Relaxed structures from a DFT study of Al(CH3)3 adsorbed on Al/Sc-terminated Al3Sc(111) precovered with 7.7 Br per nm²

They can include metastable forms and reference structures, such as a clean host or a free molecule. Learned potentials proposed many of the starting structures, and made any amorphous part.

A slab (Al49Br9C3H9Sc16), relaxed in rev-vdW-DF2 with the first 32 atoms held:
86
Lattice="11.5808 0 0 -5.7904 10.0292 0 0 0 27.5" pbc="T T F"
Sc 0 0 6
Al 2.895 0 6
Sc 5.79 0 6
Al 8.686 0 6
Al -1.448 2.507 6
Al 1.448 2.507 6
Al 4.343 2.507 6
Al 7.238 2.507 6
Sc -2.895 5.015 6
Al 0 5.015 6
Sc 2.895 5.015 6
Al 5.79 5.015 6
Al -4.343 7.522 6
Al -1.448 7.522 6
Al 1.448 7.522 6
Al 4.343 7.522 6
Al 1.448 0.836 8.364
Al 4.343 0.836 8.364
Al 7.238 0.836 8.364
Al 10.133 0.836 8.364
Sc 0 3.343 8.364
Al 2.895 3.343 8.364
Sc 5.79 3.343 8.364
Al 8.686 3.343 8.364
Al -1.448 5.85 8.364
Al 1.448 5.85 8.364
Al 4.343 5.85 8.364
Al 7.238 5.85 8.364
Sc -2.895 8.358 8.364
Al 0 8.358 8.364
Sc 2.895 8.358 8.364
Al 5.79 8.358 8.364
Al 0.017 1.655 10.745
Al 5.79 1.655 10.745
Sc 8.693 1.7 10.75
Al -1.465 4.205 10.677
Al 4.317 4.193 10.737
Al 7.254 4.191 10.742
Al 2.88 6.665 10.677
Al -4.372 9.186 10.749
Al -1.426 9.194 10.68
Al 1.433 9.198 10.744
Sc 2.908 1.651 10.752
Al 1.448 4.186 10.756
Al -2.891 6.681 10.758
Sc 5.759 6.683 10.751
Al 4.339 9.221 10.755
Sc -0.003 6.688 10.867
Al 8.653 0.009 13.045
Al 1.452 2.524 13.043
Al -1.368 2.591 12.984
Al 5.778 4.97 13.049
Al 7.238 7.516 13.034
Al 4.226 7.558 12.994
Al -2.873 9.916 12.991
Al 4.367 2.53 13.06
Al 7.203 2.528 13.061
Al -0.017 4.919 13.145
Al -1.541 7.584 13.143
Al 1.547 7.577 13.133
Sc 5.778 0 13.179
Sc 11.573 0.008 13.223
Sc -2.897 5.019 13.195
Sc 2.884 5.024 13.184
Br 9.729 0.714 15.185
Br 1.546 1.219 15.182
Br 6.059 8.069 15.163
Br 4.925 1.471 15.274
Br 7.864 3.537 15.283
Br 1.131 4.916 15.34
Br 4.579 5.041 15.274
Br -2.123 6.583 15.336
Br 0.888 8.543 15.355
H 3.432 7.1 17.292
H 7.667 1.108 17.649
H 4.135 8.668 17.762
C 3.397 7.902 18.049
H 0.224 6.401 18.205
H 6.034 0.838 18.304
Al 1.574 8.625 18.259
C 7.09 0.543 18.4
H -0.885 7.786 18.369
C 0.096 7.389 18.676
H 3.746 7.45 18.993
H 7.434 0.9 19.387
H 0.041 7.217 19.765

A slab (Al49Br9C3H9Sc16), relaxed in rev-vdW-DF2 with the first 32 atoms held:
86
Lattice="11.5808 0 0 -5.7904 10.0292 0 0 0 27.5" pbc="T T F"
Sc 0 0 6
Al 2.895 0 6
Sc 5.79 0 6
Al 8.686 0 6
Al -1.448 2.507 6
Al 1.448 2.507 6
Al 4.343 2.507 6
Al 7.238 2.507 6
Sc -2.895 5.015 6
Al 0 5.015 6
Sc 2.895 5.015 6
Al 5.79 5.015 6
Al -4.343 7.522 6
Al -1.448 7.522 6
Al 1.448 7.522 6
Al 4.343 7.522 6
Al 1.448 0.836 8.364
Al 4.343 0.836 8.364
Al 7.238 0.836 8.364
Al 10.133 0.836 8.364
Sc 0 3.343 8.364
Al 2.895 3.343 8.364
Sc 5.79 3.343 8.364
Al 8.686 3.343 8.364
Al -1.448 5.85 8.364
Al 1.448 5.85 8.364
Al 4.343 5.85 8.364
Al 7.238 5.85 8.364
Sc -2.895 8.358 8.364
Al 0 8.358 8.364
Sc 2.895 8.358 8.364
Al 5.79 8.358 8.364
Al 5.778 1.652 10.677
Sc 8.656 1.669 10.749
Al -1.48 4.169 10.747
Al 1.469 4.18 10.682
Al -2.876 6.67 10.749
Al 2.892 6.667 10.745
Sc 5.798 6.717 10.75
Al -4.358 9.219 10.678
Al 1.424 9.209 10.737
Al 4.36 9.206 10.743
Al 0.006 1.668 10.759
Al 4.329 4.183 10.755
Al 7.241 4.212 10.755
Sc 0.012 6.668 10.754
Al -1.446 9.203 10.756
Sc 2.895 1.675 10.861
Al 7.119 2.549 12.973
Al 10.132 2.497 13.041
Al 0.028 4.888 12.96
Al 5.763 5.029 13.047
Al -4.258 7.609 12.976
Al 1.359 2.56 13.14
Al 4.435 2.569 13.146
Al -1.437 7.545 13.053
Al 4.301 7.544 13.055
Al 1.471 7.551 13.069
Al -2.909 9.938 13.134
Al 2.887 9.991 13.053
Sc 0 -0.001 13.194
Sc 5.788 0.016 13.181
Sc 2.88 5.014 13.191
Sc -2.892 5.027 13.256
Br 9.05 3.079 15.193
Br 6.796 5.659 15.205
Br 7.489 0.068 15.277
Br 0.796 1.543 15.332
Br 3.802 3.547 15.337
Br -1.415 6.343 15.252
Br 1.991 6.48 15.283
Br 4.965 8.529 15.272
Br -1.741 9.998 15.313
H -3.934 8.326 16.843
H -0.128 8.639 17.706
C -3.676 8.2 17.908
H 8.258 4.701 18.032
Al -2.117 7.012 18.14
H -1.563 4.464 18.194
H 0.487 7.047 18.211
H -3.493 9.211 18.307
C -0.317 7.782 18.372
H 7.005 7.797 18.402
C -2.409 5.097 18.506
H -0.203 8.159 19.404
H -2.53 4.946 19.594

A slab (Al49Br9C3H9Sc16), relaxed in rev-vdW-DF2 with the first 32 atoms held:
86
Lattice="11.5808 0 0 -5.7904 10.0292 0 0 0 27.5" pbc="T T F"
Sc 0 0 6
Al 2.895 0 6
Sc 5.79 0 6
Al 8.686 0 6
Al -1.448 2.507 6
Al 1.448 2.507 6
Al 4.343 2.507 6
Al 7.238 2.507 6
Sc -2.895 5.015 6
Al 0 5.015 6
Sc 2.895 5.015 6
Al 5.79 5.015 6
Al -4.343 7.522 6
Al -1.448 7.522 6
Al 1.448 7.522 6
Al 4.343 7.522 6
Al 1.448 0.836 8.364
Al 4.343 0.836 8.364
Al 7.238 0.836 8.364
Al 10.133 0.836 8.364
Sc 0 3.343 8.364
Al 2.895 3.343 8.364
Sc 5.79 3.343 8.364
Al 8.686 3.343 8.364
Al -1.448 5.85 8.364
Al 1.448 5.85 8.364
Al 4.343 5.85 8.364
Al 7.238 5.85 8.364
Sc -2.895 8.358 8.364
Al 0 8.358 8.364
Sc 2.895 8.358 8.364
Al 5.79 8.358 8.364
Al 0.01 1.652 10.681
Sc 8.711 1.671 10.748
Al 4.312 4.182 10.678
Al 7.262 4.172 10.744
Al 2.894 6.669 10.744
Al -1.435 9.218 10.678
Al 1.423 9.207 10.735
Al 4.364 9.204 10.738
Al 5.782 1.665 10.754
Al -1.453 4.206 10.754
Al 1.454 4.179 10.758
Al -2.922 6.671 10.75
Sc -0.014 6.714 10.751
Sc 5.769 6.666 10.751
Al -4.349 9.202 10.755
Sc 2.89 1.674 10.866
Al -1.342 2.54 13
Al 7.22 2.496 13.032
Al 5.758 4.904 12.984
Al 0.005 5.022 13.038
Al -1.545 7.609 12.98
Al 2.884 9.991 13.039
Al 1.343 2.56 13.142
Al 4.416 2.569 13.144
Al 4.306 7.55 13.061
Al 7.21 7.541 13.056
Al 1.477 7.553 13.052
Al -2.899 9.928 13.147
Sc -0.003 0.012 13.186
Sc 5.777 0.004 13.186
Sc 2.892 5.018 13.193
Sc 8.676 5.022 13.226
Br 8.413 3.048 15.16
Br -1.052 5.72 15.181
Br 7.147 6.253 15.198
Br 5.01 1.581 15.335
Br 1.961 3.55 15.327
Br 3.766 6.463 15.283
Br 0.793 8.542 15.272
Br -4.044 9.971 15.34
Br 4.081 10.004 15.305
H -0.199 2.497 17.147
H 7.384 1.238 17.638
C -0.833 2.441 18.049
H -1.538 3.287 18.009
Al 9.864 0.684 18.199
H 4.717 8.192 18.155
H 6.192 9.19 18.157
H 1.726 9.584 18.206
C 7.902 0.576 18.352
C 5.169 9.113 18.559
H -0.159 2.613 18.906
H 7.584 0.899 19.359
H 5.267 8.963 19.649

A slab (Al49Br9C3H9Sc16), relaxed in rev-vdW-DF2 with the first 32 atoms held:
86
Lattice="11.5808 0 0 -5.7904 10.0292 0 0 0 27.5" pbc="T T F"
Sc 0 0 6
Al 2.895 0 6
Sc 5.79 0 6
Al 8.686 0 6
Al -1.448 2.507 6
Al 1.448 2.507 6
Al 4.343 2.507 6
Al 7.238 2.507 6
Sc -2.895 5.015 6
Al 0 5.015 6
Sc 2.895 5.015 6
Al 5.79 5.015 6
Al -4.343 7.522 6
Al -1.448 7.522 6
Al 1.448 7.522 6
Al 4.343 7.522 6
Al 1.448 0.836 8.364
Al 4.343 0.836 8.364
Al 7.238 0.836 8.364
Al 10.133 0.836 8.364
Sc 0 3.343 8.364
Al 2.895 3.343 8.364
Sc 5.79 3.343 8.364
Al 8.686 3.343 8.364
Al -1.448 5.85 8.364
Al 1.448 5.85 8.364
Al 4.343 5.85 8.364
Al 7.238 5.85 8.364
Sc -2.895 8.358 8.364
Al 0 8.358 8.364
Sc 2.895 8.358 8.364
Al 5.79 8.358 8.364
Al 5.778 1.652 10.678
Sc 8.656 1.669 10.75
Al -1.48 4.169 10.747
Al 1.469 4.18 10.682
Al -2.875 6.67 10.749
Al 2.893 6.667 10.745
Sc 5.799 6.717 10.75
Al -4.358 9.219 10.678
Al 1.424 9.209 10.737
Al 4.36 9.206 10.743
Al 0.006 1.668 10.759
Al 4.329 4.183 10.755
Al 7.241 4.213 10.755
Sc 0.012 6.668 10.753
Al -1.446 9.203 10.757
Sc 2.895 1.675 10.861
Al 7.119 2.549 12.973
Al 10.133 2.497 13.042
Al 0.029 4.888 12.96
Al 5.764 5.029 13.047
Al -4.257 7.609 12.976
Al 1.36 2.56 13.14
Al 4.435 2.569 13.146
Al -1.436 7.545 13.053
Al 4.302 7.544 13.055
Al 1.472 7.551 13.068
Al -2.908 9.939 13.133
Al 2.887 9.991 13.053
Sc 5.788 0.016 13.181
Sc 2.88 5.014 13.191
Sc -5.79 10.028 13.195
Sc -2.891 5.027 13.257
Br 9.053 3.08 15.194
Br 6.797 5.658 15.206
Br 7.49 0.069 15.277
Br 0.797 1.542 15.332
Br 3.802 3.547 15.337
Br -1.414 6.345 15.252
Br 1.992 6.48 15.282
Br 4.966 8.529 15.273
Br -1.74 9.998 15.312
H -3.944 8.302 16.855
H -0.091 8.63 17.697
C -3.646 8.224 17.914
H 8.262 4.725 18.037
Al -2.094 7.025 18.143
H -1.561 4.473 18.193
H 0.51 7.037 18.215
H -3.439 9.25 18.26
C -0.288 7.78 18.37
C -2.402 5.112 18.508
H -4.529 7.854 18.461
H -0.171 8.165 19.399
H -2.52 4.962 19.596
